Simulation summary

## tetragonal Ti-Ni-Al compound Ti₂NiAl [I4/mmm]
HISS results
density of electronic states g(E) within roughly 0.4 eV on either side of the Fermi level: 0.614 states/eV per atom

## trigonal Ag-Zn compound Ag₂Zn₇ [P3̄1m], neutral interstitial H, cell size N_atoms = 27
r2SCAN meta-GGA results
density of electronic states g(E) within roughly 0.4 eV on either side of the Fermi level: 0.258 states/eV per atom

## tetragonal niobium silicide (Nb₅Si₃) [I4/mcm]
HSE06 hybrid DFT results
density of electronic states g(E) within roughly 0.4 eV on either side of the Fermi level: 0.314 states/eV per atom

## monoclinic Ca-Ru-Ir-Sn compound Ca₂RuIrSn₄ [Pm]
BEEF-vdW results
density of electronic states g(E) within roughly 0.4 eV on either side of the Fermi level: 0.481 states/eV per atom

## orthorhombic Ca-Au-Zn-Ga compound Ca₂Au₄Zn₃Ga [C222]
r2SCAN meta-GGA results
density of electronic states g(E) within roughly 0.4 eV on either side of the Fermi level: 0.405 states/eV per atom

## TiRh2Sn [I4/mmm], W substituting for Ti, 1 in 8
DFT (PBEsol) results
density of electronic states g(E) within roughly 0.4 eV on either side of the Fermi level: 0.618 states/eV per atom

## monoclinic calcium gadolinium oxide (Ca₂GdO₃) [C2/m], Ta substituting for Ca, on 1 of 8 sublattice sites
DFT (PBEsol) results
density of electronic states g(E) within roughly 0.4 eV on either side of the Fermi level: 0.357 states/eV per atom
spin polarization near the Fermi level: -7.88 %
total magnetic moment per cell: 0.311 μ_B
largest local spin magnetic moment μ_spin: 6.843 μ_B

## tetragonal La-Ti-Ir compound LaTi₂Ir₂ [I4/mmm]
DFT (PBEsol) results
density of electronic states g(E) within roughly 0.4 eV on either side of the Fermi level: 0.879 states/eV per atom

## Hf7TiC8 [C2/m], Sc substituting for Hf (site 4 of 4), 7.14% Sc
r2SCAN+SOC results
density of electronic states g(E) within roughly 0.4 eV on either side of the Fermi level: 0.146 states/eV per atom

## FePtPdNi5 [P4/mmm], neutral Fe-on-Pt antisite, 32-atom cell
DFT (PBEsol) results
density of electronic states g(E) within roughly 0.4 eV on either side of the Fermi level: 1.093 states/eV per atom
spin polarization near the Fermi level: -46.35 %
total magnetic moment per cell: 28.57 μ_B
largest local spin magnetic moment μ_spin: 3.020 μ_B

## CeRuSi3 [I4mm], Pd substituting for Ru, 1 in 5
DFT (PBEsol) results
density of electronic states g(E) within roughly 0.4 eV on either side of the Fermi level: 1.765 states/eV per atom

## cubic Ag-Sn compound Ag₇Sn [Fm3̄m], neutral Sn antisite on the Ag site (next to 10 Ag and 2 Sn), cell size N_atoms = 32
HSE06 hybrid DFT results
density of electronic states g(E) within roughly 0.4 eV on either side of the Fermi level: 0.242 states/eV per atom